Simulation summary

CaTb2Mg2Ni3 (Cm) by a learned potential -> energy of the lowest competing structure found in a search relative to this crystal (both relaxed with a machine-learning potential, not DFT) -17 meV/atom
GaZrSe (P4/nmm) by a learned potential -> energy of the lowest competing structure found in a search relative to this crystal (both relaxed with a machine-learning potential, not DFT) 15 meV/atom